DFT results

Pb on Al's site in wurtzite AlN (P63mc) (charge -1, no free-carrier scattering, 1e20 defects/cm³) was studied in HSE06 (partly with r²SCAN force constants) + T-matrix and Boltzmann transport (remark: the same calculation in r2SCAN missed its lab check on dopants that give free carriers; the defect's scattering is probably a little low), where its mean phonon-defect scattering rate τ⁻¹ at a frequency of 2 THz equals 340 ns⁻¹, its mean phonon-defect scattering rate τ⁻¹ at a frequency of 3 THz equals 350 ns⁻¹, its mean phonon-defect scattering rate τ⁻¹ at a frequency of 4 THz equals 100 ns⁻¹, its mean phonon-defect scattering rate τ⁻¹ at a frequency of 6 THz equals 93 ns⁻¹, its mean phonon-defect scattering rate τ⁻¹ at a frequency of 8 THz equals 130 ns⁻¹ and its mean phonon-defect scattering rate τ⁻¹ at a frequency of 12 THz equals 150 ns⁻¹.
the reaction Rh(C2H4)2(Cp)* + O* → Rh(C2H4)2* + cyclo[CH(O)CHCHCHCH]* on Rh(211) was studied in optB88-vdW//rev-vdW-DF2 (remark: the same calculation in rev-vdW-DF2 missed its lab check; the barrier may be far too high, as the path may not begin at the reactant's lowest pose; only an estimate, as no saddle converged), where its activation barrier from reactants adsorbed at infinite separation equals 0.76 eV.
Within HSE06, rock salt LaSe (Fm3̄m, #225) (r²SCAN geometry) (remark: without dispersion, so weakly bound layers or chains may lie too far apart) is found to have a product of bulk resistivity and electron mean free path, ρ₀λ, for constant mean free path of 12.2 ×10⁻¹⁶ Ω m².
V_Ni-mediated Co_Ni diffusion in MnP-type NiSi (path: the lowest for long-range travel along one line) was studied in RPBE (remark: a rival form or path lies close; not checked against measurements), where its migration volume (positive if pressure raises the barrier) equals 2.2 Å³, its biaxial strain sensitivity of the activation energy for migration, (001) plane, tension positive equals -102 meV/% and its strain coefficient of the migration energy under uniaxial tension along [100] equals -38 meV/%.
Within a collision-limit estimate on PBE0-D3(BJ), the gas-phase reaction InCl2(OMe) → InCl(OMe) + Cl (remark: not checked against measurements) is found to have a log10(k∞,max/s⁻¹) at 200 °C of -22.3, a log10(k∞,max/s⁻¹) at 300 °C of -15.5 and a log10(k∞,max/s⁻¹) at 400 °C of -10.7.
Interstitial C in Cu (Fm-3m) (in the lowest form on its migration path) was studied in RPBE (remark: the same calculation in PBEsol missed its lab check), where its one third of the trace of the isotropic elastic dipole tensor, Tr(P)/3 (positive if the defect expands the lattice) equals 7.4 eV.
trisilylamine adsorbed on bare β-Ga2O3(010) (adsorbed without dissociation, 0.73/nm²) was studied in r²SCAN+rVV10 (remark: the surface is metastable, as it has a lower form; at best metastable, as a reacted form is lower in r2SCAN+rVV10), where its net Bader charge of the adsorbate equals 0.50 e and its VL shift upon adsorption equals -0.21 eV.
Within a collision-limit estimate on ωB97M(2)//PBE0-D3(BJ), the gas-phase reaction SiI(NMe2)3 → SiI(NMe2)2 + NMe2 (remark: not checked against measurements) is found to have a log10(k∞,max/s⁻¹) at 200 °C of -24.2, a log10(k∞,max/s⁻¹) at 300 °C of -16.4 and a log10(k∞,max/s⁻¹) at 400 °C of -10.9.
Within ωB97M-V/SMD//B3LYP-D4 with no outer waters and a literature proton hydration energy, the reaction [Ni(C₃H₄N₂)(H₂O)₅]²⁺ ⇌ [Ni(C₃H₄N₂)(OH)(H₂O)₄]⁺ + H⁺ in aqueous solution (ligand, in any protonation state: imidazole) (remark: this method missed its lab check; the method's mean absolute error on like measurements is 4.1 log units) is found to have a negative base-10 logarithm of the acid dissociation constant at 25 °C of 12.0 and a standard-state reaction Gibbs free energy (25 °C) of 68.5 kJ mol⁻¹.
Within r²SCAN+rVV10, the reaction O-H* + SiMe3(NMe2) → O-SiMe3* + HNMe2 (first ligand exchange) on hydroxylated monoclinic HfO₂(1̄11) with 2.3 terminal and 2.3 bridging OH/nm² (A = 1.31 nm² per surface cell) is found to have a ZPE(adsorbed state before reaction) − ZPE(separated reactants) of 0.00 eV.
Within HSE06-D3(BJ)//r²SCAN+rVV10 with a CCSD(T) cluster correction, the etch step (*Si)CF3 + HF(g) → *SiF + CHF3(g) (HF breaking the last C-Si back bond; once the site has reacted with 2 F2; C in place of the reacting Si atom) on F/Si(100)-(2×1) with F-Si-Si-F dimers (simulation cell of 1.18 nm²) (remark: r2SCAN+rVV10 missed its lab check on barriers) is found to have an Ea (from the adsorbed state) of 2.24 eV, a transition state energy ETS referenced to the free reactants of 2.00 eV and an overall energy barrier (largest increase from any state to a subsequent one, including desorption) of 2.24 eV.
The initial uptake of (2,4-dimethylpentadienyl)(ethylcyclopentadienyl)ruthenium after the inhibitor trimethoxy(propyl)silane (100 Pa; a full layer wherever it stays) on bare TiN(100) substrate compared with an amorphous Si₃N₄ substrate exposing 4.3 NH₂ and 4.3 NH sites per nm² (precursor partial pressure 10 Pa) was studied in transition-state theory on rev-vdW-DF2//r²SCAN+rVV10 (no better than guessing on published processes) (remark: this method missed its lab check on sticking probabilities; first steps on ideal surfaces, not a film's selectivity; one patch of a glass that a learned potential made; the limits are for a further step that takes 1 s or no time; the slab has a lower form; this approach missed its lab check on selectivity), where its log₁₀ of uptake rate on TiN(100) over Si₃N₄ (lower limit, 150 °C) equals 0.1, its log₁₀ of uptake rate on TiN(100) over Si₃N₄ (lower limit, 250 °C) equals 3.3, its log₁₀ of uptake rate on TiN(100) over Si₃N₄ (lower limit, 350 °C) equals 1.1, its upper bound of the log10 uptake-rate ratio of TiN(100) to Si₃N₄ at 150 °C equals 10.7, its upper bound of the log10 uptake-rate ratio of TiN(100) to Si₃N₄ at 250 °C equals 7.4 and its upper bound of the log10 uptake-rate ratio of TiN(100) to Si₃N₄ at 350 °C equals 5.2.
Within ωB97M-V//ωB97X-D3(BJ), gaseous BH3(NHMe2) (name: (dimethylamine)trihydridoboron) is found to have a hydrogen 1s content of the orbital vacated by vertical electron removal of 54 %, a boron 2p content of the orbital vacated by vertical electron removal of 39 %, a weight of the vertical-ionisation hole orbital outside the span of the occupied free-atom shells of 5 % and a √⟨r²⟩ of the orbital emptied upon vertical ionization of 1.4 Å.
Within optB88-vdW//r²SCAN+rVV10, the reaction [C6H5N]H* + MoO2Cl2 → [C6H5N]MoOCl2(OH)* at a full inhibitor layer of aniline (bound by aniline + OH* → C6H6N* + H2O; 3.9 per nm²) on a-Ta₂O₅ with an OH site density of 4.7 sites/nm² (A = 1.27 nm² per cell) (remark: not checked against measurements; one patch of a glass that a learned potential made; the slab has a lower form) is found to have a ΔETS (vs. separated reactants) of 0.89 eV, an activation barrier relative to the adsorbed state of 1.49 eV and an energy of the adsorbed products relative to the separated reactants of 0.27 eV.
The Oᵢ defect in bixbyite In₂O₃ (ground-state configuration in each charge state) was studied in HSE06 (remark: not checked against measurements), where its Ω_rel for q = +1 with EF at the valence-band maximum equals 9.8 Å³ and its relaxation volume in charge state +1 with the Fermi level at the conduction band minimum equals 15.8 Å³.
Cl transfer to the surface (SiCl₂* → SiCl* + Cl*) on the Si-terminated C54-TiSi₂(111) slab with a preadsorbed Si adlayer of 17.6 atoms nm⁻² (in-plane cell area 1.36 nm²) was studied in RPBE//rev-vdW-DF2 (remark: the surface itself rearranges; the layer rearranges into a lower form than its reference; the layer has a lower arrangement that the search missed; the search may have missed a lower arrangement of the layer), where its reaction barrier measured from the adsorbed reactant equals 0.96 eV.
Within PBE0-D3(BJ), the gas-phase reaction AgCl(N2) → AgCl + N2 (remark: not checked against measurements) is found to have a BDE_298 of 51.9 kJ mol⁻¹ and an entropy of reaction, ΔS_rxn (T = 298 K, P = 1 bar) of 128 J/(mol K).
the gas-phase dissociative ionization e⁻ + SiO(OH)2 → Si(OH)2 + O⁺ + 2 e⁻ was studied in PBE0-D3(BJ)//ωB97X-D3(BJ) (remark: not checked against measurements), where its 0 K thermochemical limit for the reaction equals 19.44 eV.
the reaction Si(OH)₃-OZr(OH)₃ + H2O assisted by H₃PO₄ (aqueous Si–O cleavage, Zr silicate cluster model) (with 3 extra explicit water molecules and 1 M etchant, via an associative route) was studied in PBE0-D3(BJ)/SMD//B3LYP-D4 (remark: this method missed its lab check; the metal has fewer neighbors than in many solids, so may react far more easily than its film; the metal may hold too few waters; forms with a further bridge, which can be much lower, were left out), where its Δ‡G at 25 °C (greatest increase from the reactants or any preceding local minimum) equals 88.8 kJ mol⁻¹ and its log10(k_Eyring/s⁻¹) per bond at 25 °C with 1 mol/L etchant equals -2.8.
Within HSE06 on r²SCAN geometries, an In atom (bonded to 5 O; 3.83 Å from the defect) at an O vacancy (charge +2; the missing O was bonded to 2 In and 1 Ga; nearest metals In at 2.0 Å, In at 2.2 Å, Ga at 2.3 Å, In at 3.6 Å and Zn at 3.8 Å) in a-InGaZnO (In:Ga:Zn = 10:1:1) (remark: such values missed their lab check, which had only other elements; a learned potential made the glass; includes a lasting rearrangement of the glass) is found to have a C_Q(¹¹⁵In) of 194 MHz.
Within r²SCAN-D4//ωB97X-D3(BJ), the product complex of the gas-phase reaction Al(CH3CH(CH3)O)(CH3)2 + SiF(OSiH3)3 → Al(CH3)2F + Si(OSiH3)3(OCH(CH3)2) (singlet; second reactant: a molecular model of a fluoride; surface modeled: silica) (remark: not checked against measurements) is found to have an enthalpy at 298 K with respect to the infinitely separated reactants of -129.2 kJ mol⁻¹.
molybdenum interstitial in amorphous TiSi (starting positions at the largest voids, after relaxation, mean over sites) was studied in r²SCAN (remark: a learned potential made the glass), where its net atomic charge of Mo at its resting site from Bader analysis equals -0.25 e, its volume enclosed by the zero-flux surfaces around Mo at its equilibrium site equals 17.0 Å³, its local magnetic moment of Mo in the relaxed position equals 0.0 μ_B and its nearest-neighbor distance of Mo in the relaxed structure equals 2.39 Å.
Within GGA-PBEsol, Gd,Ti-codoped polar orthorhombic (Pca2_1) HfO₂ with Gd on 12.5% and Ti on 6.25% of the cation sites and compensating vacancies on 3.12% of the O sites (relaxed lattice parameters and positions (zero stress), one Hf₂₆Gd₄Ti₂O₆₂ SQS, no configurational averaging) (remark: the polar phase is strongly distorted) is found to have a mean static dielectric constant at fixed strain of 24.6, a low-frequency dielectric constant along [100], the long axis, at constant strain of 21.3, a static relative permittivity εr along the b axis at constant strain of 26.0 and an ε33^S (static, polar axis c) of 26.5.
MgAlSi (Pnma) was studied in r²SCAN (remark: not checked against measurements), where its ballistic conductance per unit area across the (111) plane equals 0.565 ×10¹⁵ S/m² and its mean ballistic G/A, averaged over all planes equals 0.507 ×10¹⁵ S/m².
Within GGA-PBEsol, Hf₀.₅Zr₀.₅O₂:Ca (Pca2₁, 3.12% cation-site substitution, 1.56% of O sites vacant for charge balance) ((111) film, εxx = εyy = +1%, single SQS cell (Zr₁₆Hf₁₅CaO₆₃)) (remark: not checked against measurements) is found to have a mean static dielectric constant at fixed strain of 25.4, a κ along the surface normal of the film (static, fixed strain) of 25.0, a direction-averaged optical permittivity of 5.26, a low-frequency dielectric constant along [100], the long axis, at constant strain of 21.9, a static relative permittivity εr along the b axis at constant strain of 27.5 and an ε33^S (static, polar axis c) of 26.8.
Within r²SCAN, ZrO₂:Y (Pca2₁, 18.8% cation-site substitution, 4.69% of O sites vacant for charge balance) (relaxed lattice parameters and positions (zero stress), one Zr₂₆Y₆O₆₁ SQS, no configurational averaging) (remark: not checked against measurements; the polar phase is strongly distorted; a more distorted form of the stress-free polar phase is lower) is found to have a VRH bulk modulus of 189 GPa and an arithmetic mean of the Voigt and Reuss shear moduli of 80 GPa.
Within PBE0-D3(BJ), gaseous [Y(NH2)3]2 is found to have a shortest center-to-ligand Y-N distance of 2.169 Å, a largest Y-N separation between central Y and a ligand N of 2.413 Å, an IAO charge on the central Y of 1.33 e, a Bader charge of the central Y atom of 2.16 e and a M–M distance, where M is the central atom of 2.914 Å.
Within r²SCAN, an O atom (bonded to 1 In and 2 Ga at 1.87 to 2.12 Å) in a-InGaZnO (In:Ga:Zn = 2:1:1) (pristine, quenched model 2) (remark: such values missed their lab check; a learned potential made the glass) is found to have an oxygen-17 quadrupolar coupling C_Q of 5.09 MHz and an asymmetry parameter of the nuclear quadrupole interaction of 0.27.
the reaction cyclo[CH2CH2CH2CH2CH2CH2CHCH]* → cyclo[CH2CH2CH2CHCH2CH2CHCH]* + H* on Si-terminated IrSi(011) (axes b < a < c) was studied in harmonic transition-state theory on optB88-vdW//rev-vdW-DF2 (remark: the same calculation in rev-vdW-DF2 missed its lab check on barriers), where its log₁₀ of the forward rate constant kf (s⁻¹) at 200 °C equals -5.4, its log₁₀ of the forward rate constant kf (s⁻¹) at 300 °C equals -2.3, its log₁₀ of the forward rate constant kf (s⁻¹) at 400 °C equals 0.0, its log₁₀(k_−1/s⁻¹), reverse step, per site with θ = 1 for each reacting adsorbate, T = 300 °C equals -4.1 and its reactive sticking coefficient at 300 °C (log10) equals -8.8.
fcc Ir(100) coated with a thin Ta film made by melt-and-quench (layer atom density 26 per nm², sample mean (N = 2), simulation cell area 118 Å²) was studied in PBEsol + Boltzmann transport (remark: the same calculation in r2SCAN missed its lab check; a learned potential made the layer; so thin a layer can crystallize, which makes the result depend on the cell; the samples are probably one ordered structure), where its fraction of drift momentum lost in surface scattering, 1 - p (0 if specular) equals 0.584 and its surface-scattering contribution to the resistivity–thickness product per surface, thick-film limit equals 4.29 μΩ cm nm.
Within LAK on r²SCAN geometries, an O atom (bonded to 2 Ga; to 2 Ga and 1 Zn without the defect; 1.69 Å from the defect) at interstitial H (charge -1; as a hydroxyl; nearest metals Zn at 2.3 Å, Ga at 2.3 Å, Ga at 2.5 Å, Ga at 3.2 Å and Zn at 3.3 Å) in a-GaZnO (Ga:Zn = 1:1) (remark: such values missed their lab check; a learned potential made the glass; it may ionize in a larger cell; metals trap two of the electrons, and in HSE06 such forms are almost never as stable as charge +1; includes a lasting rearrangement of the glass; the sign means little, as η is near 1) is found to have an oxygen-17 quadrupolar coupling C_Q of -3.63 MHz.
CrB-type SrSi (crystal structure from r2SCAN, cell edges c, a, b in order of increasing length) was studied in HSE06, where its ballistic conductance per unit area across the (001) plane equals 0.204 ×10¹⁵ S/m², its ballistic conductance per unit area across the (100) plane equals 0.141 ×10¹⁵ S/m², its ballistic conductance per unit area across the (010) plane equals 0.0921 ×10¹⁵ S/m², its ballistic conductance per unit area across the (110) plane equals 0.139 ×10¹⁵ S/m², its ballistic conductance per unit area across the (101) plane equals 0.184 ×10¹⁵ S/m² and its ballistic conductance per unit area across the (011) plane equals 0.196 ×10¹⁵ S/m².